First-principles data

Lu2AuCuGe2 in P3m1
functional: PBEsol
remark: doubtful
electron-phonon resistivity at 300 K: 38.6 μΩ cm

MgPtNiZn in I-4m2
functional: r²SCAN
electron-phonon resistivity at 300 K: 4.9 μΩ cm

Ir3InAl2 in P4/mmm, on the lattice of Ni3InAl2
functional: r²SCAN
electron-phonon resistivity at 300 K: 4.4 μΩ cm

SrMg2Y in P4/mmm
functional: r²SCAN
electron-phonon resistivity at 300 K: 46.3 μΩ cm